| compound | system | method | remark | adsorption energy ΔE_ads of the unreacted species (more negative = more strongly bound) [eV] | reaction energy ΔE_r (product relative to isolated reactants) [eV] | ΔE_rxn (separated reactants → product, best site found) [eV] |
|---|---|---|---|---|---|---|
| bare α-quartz SiO2(0001), closed by siloxane bridges | etch step (*O)4Si + H2O(g) → (*O)3Si(OH) + *OH (H2O breaking the Si-O back bond), computational cell spanning 1.44 nm² in the surface plane | rev-vdW-DF2//r²SCAN+rVV10 | not checked against measurements | -0.17 | 1.71 | 1.55 |